Hf3Ge [P42/n], (211) surface
functional: DFT-r2SCAN
γ_surf: 2.06 J/m²

Ti12O23 [C2/m]
functional: DFT-PBEsol
calculated electronic band gap: 0.00 eV

La3CoGa2(103) slab [P4/mmm]
functional: DFT-r2SCAN
γ_surf: 0.92 J/m²

Ce2ZrO6 [C2/c], ion: Cu, by: interstitial, directions: 1
functional: r2SCAN (on a learned potential's structures, which DFT didn't relax again where its forces were small, with any size correction from that potential's own relaxations)
remark: here with no correction for the supercell's size
diffusion barrier of interstitial copper along the most favourable path: 1.58 eV

CaPt2Al [Cmcm]
functional: DFT-r2SCAN
magnetization M: 0.00 μB/atom

CaY4AgAlBi [Fmmm], V_Bi^{0} defect, Bi-rich
functional: DFT-PBEsol
energy of formation: 3.72 eV

MoOs2Ir2 [R-3m]
functional: DFT (LDA)
calculated electronic band gap: 0.00 eV

Hg5Cd12GeSe6S12 [Cm]
functional: DFT-r2SCAN
electronic part of the relative permittivity at the r²SCAN level: 6.75

In3AlP4 [P-43m]
functional: DFT-r2SCAN
K0: 74 GPa

GdGe26Si26N [R3m]
functional: DFT-r2SCAN
remark: the magnetic order is undecided
largest site-resolved magnetic moment: 6.93 μB
magnetisation μ0M: 0.07 T
absolute DOS spin polarization at EF: 52 %
energy gain of the FM state over the most stable alternative spin configuration: -1 meV per magnetic atom

GaSiTe [R-3m]
functional: r2SCAN+D4
ρ: 4.67 g/cm^3
decomposition energy (negative if stable): 26 meV/atom

K2Cd3Te4 [C2/c]
functional: r2SCAN+rVV10
atomic volume: 35.1 Å³ per atom